Calculated properties

- Bi24OsS48Sb7 (P1, No. 1): HSE06 hybrid DFT calculated E_gap 1.24 eV
- Ag2BeS4Si (I-4, No. 82): DD-r2SCANH with spin-orbit coupling calculated E_gap 3.85 eV
- Y8Al7VO24 (P-1): r2SCAN meta-GGA calculated E_gap 0.98 eV
- AlAsIn2Se3 (Cm, No. 8): evGW0 calculated E_gap 1.82 eV
- Cs3Eu4YbMo8O32 (P1): r2SCAN meta-GGA calculated E_gap 0.00 eV
- IrAsSe (P213): QSGW calculated E_gap 2.24 eV
- Mg16TaNb31O96 (P1): HSE06 hybrid DFT calculated E_gap 5.21 eV
- In5KS8 (C2/m, No. 12): r2SCAN meta-GGA calculated E_gap 1.92 eV